- the reaction IrCl* → Ir* + Cl* on Al/Ir-terminated IrAl(110) precovered with 6.8 Al(CH3) per nm², 1.02 nm² cell: harmonic transition-state theory on optB88-vdW//rev-vdW-DF2 (remark: the same calculation in rev-vdW-DF2 missed its lab check on clean surfaces' barriers; the layer rearranges into a higher form than its reference, and a lower one may exist; an adsorbed state may be short-lived; only an estimate, as no saddle converged) log₁₀(k_−1/s⁻¹), reverse step, per site with θ = 1 for each reacting adsorbate, T = 300 °C 12.1
- nickel (space group Fm-3m, #225), crystal surface cut parallel to the (3 -1 1) plane, vicinal to (100), no surface reconstruction: LDA on rescaled PBEsol geometries (remark: not checked against measurements) work function φ 5.11 eV